According to GGA-PBEsol, tetragonal Ca2Zr2Ni3O8 (#139) (on the lattice of Sr2Zr2Ni3O8) has a mean nearest-neighbor separation of 2.016 Å and an average distance from the Ca site to its 4 nearest neighbors of 2.174 Å. According to GGA-PBEsol, monoclinic Sb3GaP4 (#8) (on the lattice of In3GaP4) has a mean nearest-neighbor separation of 2.412 Å and an average distance from the Sb site to its 4 nearest neighbors of 2.750 Å. At the GGA-PBEsol level, a sheet of TiS2 shows a mean nearest-neighbor separation of 2.402 Å, a thickness between the outermost atoms of 2.847 Å, an a-axis lattice constant of 3.351 Å and an average distance from the Ti site to its 6 nearest neighbors of 2.402 Å. According to GGA-PBEsol, hexagonal LaC6 (#194) (on the lattice of YbC6) has a mean nearest-neighbor separation of 1.609 Å and an average distance from the La site to its 12 nearest neighbors of 2.614 Å. According to GGA-PBE, monoclinic ordered CdSe0.2Te0.8 (#12) (on the lattice of Sn5SeTe4) has a mean nearest-neighbor separation of 2.897 Å and an average distance from the Cd site to its 6 nearest neighbors of 3.174 Å. According to GGA-PBE, rhombohedral BiAlO3 (#160) (on the lattice of BiFeO3) has a mean nearest-neighbor separation of 1.962 Å and an average distance from the Al site to its 6 nearest neighbors of 2.047 Å. According to GGA-PBEsol, zinc blende ZnS (#216) (+2.4% uniaxial strain along [111], other dimensions held) has a mean nearest-neighbor separation of 2.335 Å, a min. Zn–1NN distance of 2.335 Å and a largest Zn–ligand distance in the first coordination shell of 2.351 Å. At the GGA-PBEsol level, Cd6S3SeTe2 (P3m1) (+1.5% uniaxial strain along [11-20], other dimensions held) shows a mean nearest-neighbor separation of 2.617 Å, a min. Se–1NN distance of 2.634 Å and a largest Se–ligand distance in the first coordination shell of 2.654 Å. According to GGA-PBEsol, tetragonal ordered Ge0.5Si2.5N4 (#82) (-3% uniaxial strain along [110], other dimensions held) has a mean nearest-neighbor separation of 1.731 Å, a min. Ge–1NN distance of 1.812 Å and a largest Ge–ligand distance in the first coordination shell of 1.822 Å. At the PBE+D3(BJ) level, monoclinic ZrPt3Se8 (#12) (+3% uniaxial strain along [001], other dimensions held) shows a mean nearest-neighbor separation of 2.560 Å, a min. Pt–1NN distance of 2.518 Å and a largest Pt–ligand distance in the first coordination shell of 2.600 Å. At the GGA-PBEsol level, orthorhombic BaSrCa2Sn2 (#31) (+5.4% shear strain between [001] and [100]) shows a mean nearest-neighbor separation of 3.265 Å, a min. Sn–1NN distance of 3.145 Å and a largest Sn–ligand distance in the first coordination shell of 3.880 Å. At the GGA-PBE level, NaTiSi2O6 (C2/c) (+1.5% uniaxial strain along [100], other dimensions held) shows a mean nearest-neighbor separation of 1.751 Å, a min. Ti–1NN distance of 2.001 Å and a largest Ti–ligand distance in the first coordination shell of 2.133 Å. According to GGA-PBEsol, tetragonal Na2MnGeS4 (#121) (-3.6% biaxial strain in the (110) plane, other dimensions held) has a mean nearest-neighbor separation of 2.418 Å, a min. S–1NN distance of 2.227 Å and a largest S–ligand distance in the first coordination shell of 2.390 Å. At the GGA-PBE level, monoclinic PtPdSi2 (#9) (+3% biaxial strain in the (010) plane, other dimensions held) shows a mean nearest-neighbor separation of 2.470 Å, a min. Si–1NN distance of 2.445 Å and a largest Si–ligand distance in the first coordination shell of 3.003 Å. According to GGA-PBE, rhombohedral ZrV4N5 (#166) (on the lattice of ZrTi4N5) has a mean nearest-neighbor separation of 2.135 Å and an average distance from the V site to its 6 nearest neighbors of 2.133 Å. At the PBE+D3(BJ) level, trigonal ordered MoSe1.25Te0.75 (#156) (+3.6% biaxial strain in the (0001) plane, other dimensions held) shows a mean nearest-neighbor separation of 2.604 Å, a min. Te–1NN distance of 2.722 Å and a largest Te–ligand distance in the first coordination shell of 2.722 Å. According to GGA-PBEsol, Zr4TiN5 (R-3m) (+1% biaxial strain in the (0001) plane, other dimensions held) has a mean nearest-neighbor separation of 2.250 Å, a min. Zr–1NN distance of 2.267 Å and a largest Zr–ligand distance in the first coordination shell of 2.288 Å. At the rev-vdW-DF2 level, hexagonal SnMoSe4 (#187) (on the lattice of SnMoS4) shows a mean nearest-neighbor separation of 2.613 Å and an average distance from the Se site to its 3 nearest neighbors of 2.613 Å. According to r²SCAN, tetragonal Sr2ZrTaO6 (#123) (on the lattice of Ba2ZrTaO6) has a mean nearest-neighbor separation of 2.230 Å and an average distance from the Sr site to its 12 nearest neighbors of 2.936 Å. According to GGA-PBEsol, Co (Fm-3m) has a mean nearest-neighbor separation of 2.447 Å, an a-axis lattice constant of 3.461 Å and an average distance from the Co site to its 12 nearest neighbors of 2.447 Å. As measured, Co (Fm-3m) has a = 3.552 Å (α, fcc, phase stable above 400 C). According to GGA-PBE, ZnAl2CGe (P3m1) (at 16 GPa) (remark: doubtful) has a mean nearest-neighbor separation of 2.164 Å, a largest Ge–ligand distance in the first coordination shell of 2.456 Å and a ΔV/V_0 of -21.24 %. At the LDA level, rhombohedral ordered RuGe0.25Si0.75 (#146) (on the lattice of Co4GeSi3) shows a mean nearest-neighbor separation of 2.286 Å and an average distance from the Ru site to its 13 nearest neighbors of 2.520 Å. At the GGA-PBE level, pre-perovskite PbTiO3 (I4/m) (+3% biaxial strain in the (001) plane, other dimensions held) shows a mean nearest-neighbor separation of 1.936 Å, a min. O–1NN distance of 1.795 Å and a largest O–ligand distance in the first coordination shell of 1.969 Å. According to GGA-PBEsol, HfTi2N3 (I4/mmm) (+2.4% biaxial strain in the (100) plane, other dimensions held) has a mean nearest-neighbor separation of 2.122 Å, a min. Ti–1NN distance of 2.089 Å and a largest Ti–ligand distance in the first coordination shell of 2.334 Å.